BaF4OTi [Pbcm, #57] / r2SCAN / volumetric mass density 4.70 g cm⁻³ / energy above the convex hull of competing phases -25 meV per atom / atomisation energy per atom 5.78 eV per atom